Simulation summary

Q: What does DFT-r2SCAN give for H substituting for O (site 3 of 4) in Ca3Mn2O7 (Cmc21) (1 in 28) (remark: not the ground state)?
A: The a is 19.26 angstrom, the b is 5.255 angstrom, the length of lattice vector c is 5.255 angstrom, the mean distance between the dopant and its 2 nearest neighbours is 1.835 angstrom and the volumetric strain based on volume per atom is 0.129 %.

Task: estimate the rSCAN result for La5P4S (C2/m).
Answer: D(E) averaged from about 0.4 eV below to about 0.4 eV above E_F 0.231 states/eV per atom

Task: estimate the DFT-PBEsol result for Pt₂CuZn (R3̄m, No. 166) (remark: without LO-TO splitting).
Answer: highest-frequency Γ mode without LO–TO splitting 241 cm-1

Task: estimate the DFT-r2SCAN result for a substitutional magnesium impurity at the titanium site in cubic strontium titanium trioxide (1 in every 7 substituted).
Answer: substitutional energy 6.23 eV

Q: What does DFT-PBEsol give for MgHf₄N₅ (I4/m, No. 87)?
A: The D(E) averaged from about 0.2 eV below to about 0.2 eV above E_F is 0.208 states/eV per atom, the Hill shear modulus is 183.3 GPa, the aggregate Young's modulus Y (VRH) is 444.7 GPa, the elastic stiffness coefficient c11 is 528.2 GPa, the elastic stiffness coefficient c12 is 131.8 GPa and the elastic stiffness coefficient c13 is 103.5 GPa.

Q: What does HSE06+D3(BJ) give for Zr₃PTe₁₄ (P1, No. 1) (dopants on nearby sites) (remark: doubtful: it includes the strain energy of another functional's geometry)?
A: The defect–defect interaction energy (negative if attractive) is -0.565 eV.

Q: What does DFT-r2SCAN give for a (010) slab of Mg₂Pt₃Pd₈ (P1̄, No. 2) (17.7 Å thick film)?
A: The D(E) averaged from about 0.2 eV below to about 0.2 eV above E_F is 1.181 states/eV per atom.

Task: estimate the r²SCAN+rVV10 result for the (100) surface of Zr2Sn (P4/nmm) (6.1 Å film).
Answer: vacuum work function 3.61 eV

Q: What does LAK give for a (101̄0) slab of KRhSe₂ (P3̄m1, No. 164) (9.9 Å thick film)?
A: The valence band maximum below the vacuum level is 4.21 eV.

Task: estimate the DFT-r2SCAN result for CuAuSn₈ (C222, No. 21).
Answer: D(E) averaged from about 0.4 eV below to about 0.4 eV above E_F 0.411 states/eV per atom and energy relative to the composition-weighted average of AuSn₄ and CuSn₄ in their Ccce forms 3.665 meV/atom

Q: What does r²SCAN+D3(BJ) give for a substitutional chlorine impurity at the selenium site (next to 1 Sn and 2 Zr) in ZrSnS₂Se₂ (C2/m, No. 12) (1 in every 8 substituted)?
A: The substitutional energy is -1.46 eV.

Task: estimate the DFT-HSE06 result for a substitutional nickel impurity at the platinum site in Y₃Pt₂AuZn₃ (P31m, No. 157) (1 in every 6 substituted).
Answer: D(E) averaged from about 0.4 eV below to about 0.4 eV above E_F 0.558 states/eV per atom

Q: What does r²SCAN+D3(BJ)+SOC give for a neutral tellurium vacancy (3-fold site) in Rb₂Te₅ (C2/m, No. 12) (28-site supercell, μ_Rb at the Rb-rich limit) (remark: doubtful: it includes the strain energy of another functional's geometry)?
A: The formation enthalpy is -0.19 eV.

Q: What does HSE12 give for a (100)-oriented film of Pd₂Au₂Bi (film thickness ~14 Å, plane indexed on the ordered lattice)?
A: The vacuum work function is 4.80 eV.

Task: estimate the TM result for a substitutional tin impurity at the tellurium site in ZnTe (zinc telluride) (P6₄22, No. 181) (1 in every 12 substituted) (remark: doubtful).
Answer: total spin moment per cell 0.201 μ_B and highest spin magnetic moment among all atomic sites 0.049 μ_B

Q: What does DFT-r2SCAN give for Pt₂Cu₅Zn (Pbam, No. 55)?
A: The D(E) averaged from about 0.4 eV below to about 0.4 eV above E_F is 0.239 states/eV per atom.

Task: estimate the DFT-r2SCAN result for Zr3Ni4Si3Ge (Imm2).
Answer: D(E) averaged from about 0.4 eV below to about 0.4 eV above E_F 0.376 states/eV per atom and energy relative to the composition-weighted average of Zr₃Ni₄Ge₄ and Zr₃Ni₄Si₄ in their Immm forms -13.13 meV/atom

Task: estimate the DFT-r2SCAN result for a (101̄0) slab of ScAu₂Zn₂Ga (P3̄m1, No. 164) (11.6 Å thick film).
Answer: surface energy σ 1.11 J/m²

Q: What does DFT-HSE06 give for the (100) surface of Cu2AlTeSe2 (Cmc21) (5.9 Å film) (remark: doubtful: it includes the strain energy of another functional's geometry)?
A: The surface energy σ is 0.28 J/m².

Task: estimate the DFT-HSE06 result for Sc₅Bi₄Se (I4/mmm, No. 139).
Answer: D(E) averaged from about 0.2 eV below to about 0.2 eV above E_F 0.224 states/eV per atom

Task: estimate the vdW-DF2 result for the (010) surface of NiCu2Sn4 (C2/m) (4.1 Å film) (remark: doubtful: it includes the strain energy of another functional's geometry).
Answer: surface energy σ 0.36 J/m²

Q: What does DFT (LDA) give for a (112̄0) slab of Y₄Ag₂InGa (R3̄m, No. 166) (12.8 Å thick film) (remark: doubtful: it includes the strain energy of another functional's geometry)?
A: The surface energy σ is 1.21 J/m².

Q: What does SCAN0 give for a substitutional magnesium impurity at the gallium site in InGa₂As₂Sb (I4̄m2, No. 119) (1 in every 10 substituted) (remark: doubtful)?
A: The total spin moment per cell is 1 μ_B.

Task: estimate the DFT-PBEsol result for a substitutional gallium impurity at the cobalt site in CoCu₆Al (Pmmm, No. 47) (1 in every 4 substituted).
Answer: D(E) averaged from about 0.4 eV below to about 0.4 eV above E_F 0.477 states/eV per atom, spin polarization near E_F -10.89 %, total spin moment per cell 1.369 μ_B and highest spin magnetic moment among all atomic sites 1.331 μ_B